First-principles data

formula	symmetry	system	functional	remark	result	expt.
Pt3ZnO6	Cmmm	-	HSE06	-	calculated largest energy gap near the Fermi level 1.202 eV; calculated energy gap between occupied and unoccupied states 1.202 eV	-
MgCdSe2	No. 122	-	PBE+D3(BJ)	-	calculated bandgap 1.76 eV	-
IrCu(11-20)	No. 166	5.3 Å thick film	r2SCAN	-	calculated bandgap 0.00 eV	-
zinc-blende InSb	F-43m	(110) surface, 4.6 Å film	HSE06+D3(BJ)	-	valence band maximum below the vacuum level 5.16 eV	ionisation energy 4.77 eV (single crystal, (110) face, 300 K, p-type, 5e14 cm-3, photoelectric emission)
monoclinic RbTaO3	No. 12	-	r2SCAN	doubtful: it includes the strain energy of another functional's geometry	E_form -2.88 eV atom⁻¹	-
ZrNb2CN2	I4/mmm	-	MACE-MPA-0 (machine-learned potential)	-	lowest optical phonon frequency at Γ (imaginary shown as negative) 70.94 cm^-1	-
Ca3AsBr3	No. 221	-	LDA	-	longitudinal acoustic velocity (polycrystalline average) 4.577 km/s; S-wave velocity of the polycrystalline material 2.671 km/s; θD^el 292.2 K	-
B2 NiAl(110)	-	16.2 Å thick film	LDA	-	D(E) averaged from about 0.2 eV below to about 0.2 eV above EF 0.478 states/eV per atom	-
MoW2Sn6	C222	-	PBE	-	S-wave velocity of the polycrystalline material 2.506 km/s; θD^el 306.4 K	-
SnGe13Si2	No. 156	phosphorus on the germanium site (PGe) (site 8 of 13), 1-in-39 replacement	PBE	-	cell length a 4.077 Å; lattice parameter c 26.75 Å; average nearest-neighbor distance at the 4-coordinate dopant site 2.505 Å; change in average atomic volume -0.105 %	-
rock-salt ScP	Fm-3m	neutral H interstitial, 32-atom cell	PBE	-	D(E) averaged from about 0.4 eV below to about 0.4 eV above EF 0.148 states/eV per atom	-
PtTe	No. 194	-	r2SCAN	-	D(E) averaged from about 0.2 eV below to about 0.2 eV above EF 0.544 states/eV per atom	-